[AM05] cubic MgRuCoSi [F-43m, #216]: heat of formation = -0.3 eV atom⁻¹